DFT results

According to PBEsol, with HSE06's band energies, magnesium sulfide (space group F-43m, #216) has a percentage of hole resistivity due to acoustic phonon scattering (rounded to the nearest 5%) of 40 %, a hole transport lifetime τ_tr of 8 fs, a hole mobility along the highest-mobility axis (full matrix elements) of 8 cm²/(V s), a magnitude of the Seebeck coefficient at a hole concentration of 10¹⁸ cm⁻³ in that model of 630 μV K⁻¹, a hole density-of-states effective mass (HSE06 bands) of 3.52 mₑ and a p-type weighted mobility of 55 cm²/(V s).